According to DFT (PBEsol), antifluorite dipotassium monosulfide has a lattice parameter a of 7.344 Å, a volumetric mass density of 1.849 g/cm³, a ⟨d_NN⟩ of 3.180 Å, a minimum distance from S to its nearest neighbors of 3.180 Å and a maximum first-shell bond length around sulfur of 3.180 Å. In experiments on K2S (Fm-3m), a = 7.35 Å (CaF2 type) and the density is 1.74 g/cm³ (cubic, 298 K).